Simulation summary

r2SCAN-L gives Mg2HfTiO6 in R3, rhombohedral (under uniaxial strain of -1.5% in the [0001] direction) a theoretical band gap of 3.74 eV.
DFT-HSE06 gives LaMgAg2In2 in P-3m1, trigonal (lattice parameters set to SrMgAg2In2 values) a theoretical band gap of 0.00 eV.
vdW-DF-cx predicts that SrCdIn in C2/m, monoclinic has a theoretical band gap of 0.00 eV.
HSE06+D3(BJ) gives Hg4Te3Se in Pm, monoclinic a theoretical band gap of 0.75 eV.
MN12-SX predicts that trigonal FeGa2S4 has a theoretical band gap of 2.68 eV.
TPSS gives PtAg in P-6m2, hexagonal a theoretical band gap of 0.00 eV.
DFT-HSE06 gives HfPtSi in F-43m (at 10 GPa) a theoretical band gap of 1.96 eV.
DFT-HSE06 predicts that NbWRu6Si4 in I4/mmm, tetragonal (under uniaxial strain of +0.5% in the [001] direction) has a theoretical band gap of 0.00 eV.